First-principles data

[r²SCAN+rVV10] Zr5Sb3 (space group #193): density = 7.63 g/cm³, energy above competing phases = 20 meV/atom, cohesive energy = 5.58 eV/atom, states at Fermi level = 0.70 per eV per atom
[r²SCAN+rVV10] double perovskite Sr2CaTeO6: density = 5.28 g/cm³, energy above competing phases = -39 meV/atom, cohesive energy = 5.26 eV/atom
[r2SCAN] LiNiFeO4 (space group #2): density = 4.55 g/cm³, energy above competing phases = 34 meV/atom, cohesive energy = 4.68 eV/atom
[r2SCAN] LiBa2Sr (space group P4mm): density = 2.89 g/cm³, energy above competing phases = 15 meV/atom, cohesive energy = 1.86 eV/atom, states at Fermi level = 0.62 per eV per atom
[HSE06] PbZn3Ni36O40 (space group #2): density = 7.01 g/cm³, energy above competing phases = 51 meV/atom
[r2SCAN] W15NiRu48 (space group #42): density = 14.23 g/cm³, energy above competing phases = 8 meV/atom, cohesive energy = 6.71 eV/atom, states at Fermi level = 0.92 per eV per atom
[r2SCAN] SrMo5O8 (space group #14): density = 7.08 g/cm³, energy above competing phases = -74 meV/atom, cohesive energy = 5.93 eV/atom
[r²SCAN+rVV10] Cs2P3 (space group #69): density = 3.40 g/cm³, energy above competing phases = -59 meV/atom, cohesive energy = 3.06 eV/atom
[PBEsol] L12 VIr3: density = 19.08 g/cm³, energy above competing phases = 25 meV/atom, states at Fermi level = 0.51 per eV per atom
[r²SCAN+rVV10] TiWRe2 (space group #225): density = 16.70 g/cm³, energy above competing phases = -71 meV/atom, cohesive energy = 7.72 eV/atom, states at Fermi level = 0.28 per eV per atom
[r2SCAN] silver metatitanate (space group #15): density = 6.48 g/cm³, energy above competing phases = 9 meV/atom, cohesive energy = 4.89 eV/atom
[r2SCAN] AgIn5S8 (space group F-43m): density = 4.84 g/cm³, energy above competing phases = -13 meV/atom, cohesive energy = 3.46 eV/atom; vs expt.: Ag0.5In2.5S4 (alloy, spinel, Fd-3m): density = 4.92 g/cm³ (X-ray density)
[r2SCAN] TiSi29N40 (space group #6): density = 3.21 g/cm³, energy above competing phases = 15 meV/atom, cohesive energy = 6.02 eV/atom
[r2SCAN] beryllium (space group #194), NSP calculation: density = 1.89 g/cm³, cohesive energy = 3.80 eV/atom, states at Fermi level = 0.056 per eV per atom; vs expt.: Be (P63/mmc): cohesive energy = 324.3 kJ/mol (atomisation enthalpy at 298 K); Be (α, P63/mmc): density = 1.85 g/cm³
[r2SCAN] Ta2Cu (space group #140): density = 14.86 g/cm³, energy above competing phases = 35 meV/atom, cohesive energy = 6.57 eV/atom, states at Fermi level = 0.62 per eV per atom
[r²SCAN+rVV10] Sb4Te5S (space group #8): density = 6.09 g/cm³, energy above competing phases = 25 meV/atom, cohesive energy = 2.81 eV/atom
[r²SCAN+rVV10] tin ditelluride (space group #164): density = 6.41 g/cm³, energy above competing phases = 51 meV/atom, cohesive energy = 2.97 eV/atom, states at Fermi level = 0.32 per eV per atom
[r²SCAN+rVV10] Bi2MgTe4 (space group #166): density = 6.94 g/cm³, energy above competing phases = 11 meV/atom, cohesive energy = 2.89 eV/atom
[r²SCAN+rVV10] zirconium tritelluride (space group #11): density = 6.64 g/cm³, energy above competing phases = -15 meV/atom, cohesive energy = 4.17 eV/atom, states at Fermi level = 0.30 per eV per atom; vs expt.: density = 6970 kg/m³, or 6.97 g/cm³
[r²SCAN+rVV10] Ca2Ag2Hg (space group #127): density = 6.76 g/cm³, energy above competing phases = 69 meV/atom, cohesive energy = 2.63 eV/atom, states at Fermi level = 0.53 per eV per atom
[r2SCAN] Ta8N13 (space group #25), NSP calculation: density = 9.92 g/cm³, cohesive energy = 7.23 eV/atom, states at Fermi level = 0.11 per eV per atom
[r2SCAN] Ti3Ta2C4 (space group #164): density = 8.98 g/cm³, energy above competing phases = 10 meV/atom, cohesive energy = 7.62 eV/atom, states at Fermi level = 0.20 per eV per atom
[r²SCAN+rVV10] CdSnBiAs (space group #9): density = 6.62 g/cm³, energy above competing phases = 55 meV/atom, cohesive energy = 2.64 eV/atom, states at Fermi level = 0.00 per eV per atom
[r2SCAN] LiIn2AsTe2 (space group #9), NSP calculation: density = 4.97 g/cm³, cohesive energy = 2.91 eV/atom
[r2SCAN] Fe2Ga3 (space group #164): density = 7.25 g/cm³, energy above competing phases = 8 meV/atom, cohesive energy = 3.67 eV/atom, states at Fermi level = 0.30 per eV per atom
[r²SCAN+rVV10] PbBiS2F (space group P4/nmm): density = 7.38 g/cm³, energy above competing phases = 5 meV/atom, cohesive energy = 3.68 eV/atom
[r2SCAN] CdNiAlO4 (space group C2/c): density = 5.83 g/cm³, energy above competing phases = 14 meV/atom, cohesive energy = 4.87 eV/atom
[r²SCAN+rVV10] SrRhBi2 (space group P4/nmm): density = 9.15 g/cm³, cohesive energy = 3.80 eV/atom, states at Fermi level = 0.458 per eV per atom
[r2SCAN] SrCaTi2O6 (space group #63): density = 4.59 g/cm³, energy above competing phases = 15 meV/atom, cohesive energy = 6.46 eV/atom
[r2SCAN] Sc4GeS2 (space group R-3m): density = 3.73 g/cm³, energy above competing phases = 157 meV/atom, cohesive energy = 5.11 eV/atom, states at Fermi level = 0.42 per eV per atom
[r2SCAN] HoCuS2 (space group #62): density = 5.97 g/cm³, energy above competing phases = -11 meV/atom
[r²SCAN+U] Fe2GeO5 (space group #2): density = 4.95 g/cm³, energy above competing phases = 28 meV/atom